Calculated properties

Within r2SCAN, CaIn2Po4 in I422, #97 is found to have a density of 7.074 g/cm³, a mean distance to the nearest neighbour of 3.009 Å, a lattice constant a of 8.464 Å, a lattice constant c of 7.245 Å and a mean distance from the In site to its 4 nearest neighbours of 2.916 Å.
Ba6Tc2N6O in R-3, #148 was studied in PBEsol, where its density equals 5.875 g/cm³, its mean distance to the nearest neighbour equals 2.210 Å, its lattice constant a equals 8.033 Å and its lattice constant c equals 16.99 Å.
Within r2SCAN, Nb3TiSi2Sn2 in P-6m2 is found to have a density of 6.757 g/cm³, a mean distance to the nearest neighbour of 2.593 Å, a lattice constant a of 3.630 Å and a lattice constant c of 26.71 Å.
TaNb2W4Ti in R-3m was studied in r2SCAN, where its density equals 14.39 g/cm³, its mean distance to the nearest neighbour equals 2.747 Å, its lattice constant a equals 4.528 Å, its lattice constant c equals 22.42 Å and its mean distance from the Ti site to its 8 nearest neighbours equals 2.783 Å.
Within r2SCAN, Y4AlSb5 in I4/m is found to have a density of 5.679 g/cm³, a mean distance to the nearest neighbour of 2.985 Å, a lattice constant a of 9.693 Å, a lattice constant c of 6.171 Å and a mean distance from the Al site to its 6 nearest neighbours of 2.969 Å.
Within PBEsol, Hg2Mg5S7 in I-4m2 is found to have a density of 3.798 g/cm³, a mean distance to the nearest neighbour of 2.468 Å, a lattice constant a of 4.057 Å, a lattice constant c of 39.70 Å and a mean distance from the Mg site to its 4 nearest neighbours of 2.452 Å.
Within r2SCAN, tin ditelluride (SnTe2) in Pa-3, #205 is found to have a density of 5.659 g/cm³, a mean distance to the nearest neighbour of 2.921 Å, a lattice constant a of 7.599 Å and a mean distance from the Sn site to its 6 nearest neighbours of 3.205 Å.
Within r2SCAN, AgCo3CuAl3 in P4mm, #99 is found to have a density of 6.814 g/cm³, a mean distance to the nearest neighbour of 2.518 Å, a lattice constant a of 3.039 Å, a lattice constant c of 11.33 Å and a mean distance from the Ag site to its 14 nearest neighbours of 2.894 Å.
HfRuGe in Pnma, #62 was studied in r2SCAN, where its density equals 11.87 g/cm³, its mean distance to the nearest neighbour equals 2.591 Å, its lattice constant a equals 6.434 Å, its lattice constant b equals 4.140 Å, its lattice constant c equals 7.401 Å and its shortest distance from Ru to another atom equals 2.472 Å.
MnNi3Al2 in P-3m1, #164 was studied in r2SCAN, where its density equals 6.633 g/cm³, its mean distance to the nearest neighbour equals 2.479 Å, its lattice constant a equals 4.067 Å, its lattice constant c equals 9.964 Å and its mean distance from the Ni site to its 8 nearest neighbours equals 2.491 Å.
Within PBEsol, ZnPbHg6Te8 in Pm is found to have a density of 7.425 g/cm³, a mean distance to the nearest neighbour of 2.779 Å, a lattice constant a of 7.546 Å, a lattice constant b of 9.238 Å, a lattice constant c of 8.011 Å and a β of the conventional cell of 90.43 °.
Pd5Ag4 in C2/m was studied in r2SCAN, where its density equals 11.15 g/cm³, its mean distance to the nearest neighbour equals 2.804 Å, its lattice constant a equals 8.892 Å, its lattice constant b equals 4.009 Å, its lattice constant c equals 8.459 Å and its β of the conventional cell equals 107.9 °.
Within PBEsol, Ca3TiN3 in Cmcm, #63 is found to have a density of 3.083 g/cm³, a mean distance to the nearest neighbour of 2.116 Å, a lattice constant a of 8.780 Å, a lattice constant b of 10.42 Å, a lattice constant c of 4.950 Å and a mean distance from the Ti site to its 3 nearest neighbours of 1.898 Å.
CeZnCd in P6_3/mmc, #194 was studied in PBEsol, where its density equals 8.283 g/cm³, its mean distance to the nearest neighbour equals 2.910 Å, its lattice constant a equals 4.848 Å, its lattice constant c equals 6.263 Å and its mean distance from the Cd site to its 3 nearest neighbours equals 2.799 Å.
CH4N2O in Pnma, #62 was studied in HSE06+D3, where its density equals 1.524 g/cm³, its mean distance to the nearest neighbour equals 1.074 Å, its lattice constant a equals 7.560 Å, its lattice constant b equals 7.117 Å, its lattice constant c equals 4.865 Å and its mean distance from the O site to its first shell of neighbours equals 1.259 Å.
Hf3Ti3CoSb2 in P-62m, #189 was studied in r2SCAN, where its density equals 9.540 g/cm³, its mean distance to the nearest neighbour equals 2.722 Å, its lattice constant a equals 7.579 Å, its lattice constant c equals 3.435 Å and its mean distance from the Ti site to its 13 nearest neighbours equals 3.111 Å.